zinc-blende BP, Ir_B, each chemical potential set to the energy per atom of the pure element | DFT-HSE06 (remark: a hybrid suits this metal reservoir poorly; not checked against measurements) | formation energy (EF = Eg/2) 3.12 eV | equilibrium charge state for a mid-gap Fermi level 0.00 e | energy of formation for net charge +2 with the electron chemical potential at the VBM 2.03 eV | energy of formation for net charge +1 with the electron chemical potential at the VBM 2.32 eV | energy of formation for net charge 0 with the electron chemical potential at the VBM 3.12 eV | energy of formation for net charge -1 with the electron chemical potential at the VBM 4.97 eV
Ir (Fm-3m), step edge parallel to [001] between (110) terraces, non-reconstructed (210) vicinal slab, 1 ML step height, 4.1 Å terrace width | LDA on rescaled PBEsol geometries (remark: the same calculation in r2SCAN+rVV10 missed its lab check) | E_step per period along the step 391 meV | step line energy 102.3 meV/Å
interstitial-type O defect near the interface of a monoclinic HfO2(001) layer on non-crystalline SiO2, distance to interface 2 = 5.4 Å, in a-SiO2, CN(Si) = 2 at q = 0, CN(Si) = 2 at q = -2 | HISS (remark: one site in one model; the defect moves or rebonds away from this site; not converged with the cell's size; the same calculation in HSE06 missed its lab check) | disproportionation energy U_eff for 2 D^q → D^(q+1) + D^(q−1), q = -1 -1.35 eV
GaN(10-10) with 1 ML NH2 atop surface Ga and 1 ML H atop surface N (one per site), band of the Hf-Cl stretch of Cl bonded to Hf (one mode per cell) at the reacting site after the step N-H* + HfCl4 → N-HfCl3* + HCl, supercell cross-section 1.0 nm² | rev-vdW-DF2 (remark: not checked against measurements; the product may have lower forms) | infrared band strength per cell for out-of-plane polarisation 32 km/mol
zinc-blende GaAs, Na_Ga, total spin moment of 1 μB in the -1 charge state and 0 μB in the -2 charge state | DD-r²SCAN (remark: other motions may carry the capture; from an extrapolated curve; such barriers missed their lab check, and real ones can be far lower) | ΔEb for e⁻ capture (Marcus), initial charge state -1 0.42 eV
amorphous ternary oxide containing gallium and zinc in a mole ratio of 2 to 1, O atom (bonded to 2 Ga and 1 Zn; 3.03 Å from the defect) at an O vacancy (charge +2; the missing O was bonded to 2 Ga and 1 Zn; nearest metals Zn at 1.8 Å, Ga at 2.1 Å, Ga at 2.6 Å, Zn at 3.0 Å and Ga at 3.3 Å) | LAK on r²SCAN geometries (remark: such values missed their lab check; a learned potential made the glass) | ¹⁷O quadrupole coupling C_Q (eQV_zz/h) 5.57 MHz
an extra O atom in amorphous Ti42C17N41, mean over cells, no tunneling | r²SCAN + harmonic transition-state theory (remark: not checked against measurements; a most stable site has a host atom moved to another place, and a lower one may have been missed; an unconverged hop may be higher; a cell of the glass isn't fully settled; the settled glass's own saddles weren't calculated, which makes the barrier unsure; for H in metallic glasses such barriers are mostly above the measured ones; a learned potential made the glass; may be off by several orders of magnitude) | log₁₀(D/m² s⁻¹) at 25 °C -64.2 | log₁₀(D/m² s⁻¹) at 100 °C -52.6 | log₁₀(D/m² s⁻¹) at 400 °C -32.2
amorphous ternary oxide containing indium and gallium in a mole ratio of 1 to 5, Ga atom (bonded to 4 O at 1.81 to 1.93 Å), pristine structure from quench run 3 | LAK on r²SCAN geometries (remark: such values missed their lab check; a learned potential made the glass) | ⁷¹Ga NMR quadrupolar coupling parameter C_Q -23.7 MHz
hydrogen-passivated Si(100)-2×1 surface with one H bonded to each dimer Si atom, reaction Si-H* + InCp → Si-In* + CpH (ligand exchange on a hydrogen-ended surface), slab area 1.18 nm² per cell | transition-state theory on r²SCAN+rVV10 (remark: not checked against measurements) | base-10 logarithm of the forward reaction rate (s⁻¹ per vacant site) for the gaseous reactant at 1 Torr and 100 °C -9.8 | base-10 logarithm of the forward reaction rate (s⁻¹ per vacant site) for the gaseous reactant at 1 Torr and 200 °C -7.3 | base-10 logarithm of the forward reaction rate (s⁻¹ per vacant site) for the gaseous reactant at 1 Torr and 300 °C -5.6 | base-10 logarithm of the forward reaction rate (s⁻¹ per vacant site) for the gaseous reactant at 1 Torr and 400 °C -4.4 | log10 of the first-order rate constant in s⁻¹ for barrier crossing from the adsorbed state at 100 °C -2.8 | log10 of the first-order rate constant in s⁻¹ for barrier crossing from the adsorbed state at 200 °C 0.5
NbN (Fm-3m), in tension along [221], other stresses relaxed | RPBE (remark: in r2SCAN the structure is unstable, or nearly so, even before it's strained) | true stress in tension at 1% strain 1.90 GPa | true stress in tension at 2.5% strain 4.99 GPa | true stress in tension at 5% strain 9.92 GPa | true stress in tension at 7.5% strain 13.4 GPa | true stress in tension at 8.8% strain 13.6 GPa | true stress in tension at 10% strain 13.4 GPa
phosphosilicate glass with one P to eight Si (modelled as Si32P4O74), reaction Si-O + H2S → Si-SH + H-O of one molecule with one Si-O bond, at one 1.62 Å bond picked as typical, with the attacked Si bonded to 4 O, and the leaving O to 2 Si at an angle of 141° to the bond, before the molecule comes | r²SCAN+rVV10 (remark: the glass is a bond-switching model) | net charge on the attacked Si by Bader partitioning 3.26 e | Bader charge on the leaving O atom -1.63 e
upward diffusion of subsurface sulfur at the Si/Ti-terminated (0001) facet of Ti5Si3, S areal density 2.1 nm⁻², from the energetically preferred site 2.15–4.3 Å below the surface to that in the top 2.15 Å | BEEF-vdW on rescaled rev-vdW-DF2 geometries (remark: not checked against measurements) | overall ΔE‡ (no ZPE correction) 3.69 eV
interstitial N at the (011) twin boundary in MnP-type NiSi, one solute atom per 0.66 nm² | DFT-r2SCAN (remark: not checked against measurements) | ground-state-site segregation energy from an interstitial site in bulk NiSi (negative if energetically favourable) -0.48 eV
MoOCl4* + B* → MoOCl3* + BCl* on Mo(321) predosed to 16.2 B per nm², cell cross-section 1.11 nm^2 | RPBE//rev-vdW-DF2 (remark: the surface itself rearranges; the search may have missed a lower arrangement of the layer; the clean surface's value is doubtful) | transition-state energy relative to that on the clean surface, both referenced to the gas phase 2.42 eV
ZnS in the NaCl (B1) structure containing 41.7% magnesium on the metal sites, zero pressure, one Zn28Mg20S48 SQS | DFT-r2SCAN (remark: not checked against measurements) | a lattice parameter 5.125 angstrom
amorphous HfO2 surface at a coverage of 6.7 OH per nm², Cl atom (bonded to Si, and to Hf of the surface; one of 2 alike) of intact adsorbed SiMeCl3, 0.84 nm⁻² coverage | HSE06 ΔSCF on r²SCAN+rVV10 geometries (remark: its lab check passed, but had no case like this; one small patch, and a learned potential made the glass; at best metastable, as a reacted form is lower; a bond of the surface opens) | Cl 2p3/2 binding energy (referenced to the vacuum level of the adsorbate-free surface, calibrated to one measured line) 203.39 eV